Computed values

r2SCAN+rVV10 run on monoclinic cadmium beryllium telluride CdBeTe2 [Cm] finished: bulk modulus B = 50 GPa
r2SCAN+rVV10 run on monoclinic C12H14Br2CdN2 [P2_1/c] finished: E_form = -0.16 eV per atom
r²SCAN run on monoclinic strontium plutonium fluoride SrPuF5 [C2/c] finished: VB1–VB2 splitting in the spin channel of the VBM = 0.40 eV
r2SCAN+U run on triclinic BaLaNiNbO6 [P1] finished: largest sphere-integrated spin magnetic moment = 1.71 μB